DFT results

| compound | system | theory | remark | substitution energy E$_{sub}$ [eV] |
|---|---|---|---|---|
| GeP (germanium phosphide) | silicon atom occupying a germanium lattice site (site 3 of 3) in a sheet, 1 in 18 | PBE+D3 | doubtful: it includes the strain energy of another functional's geometry | -0.3 |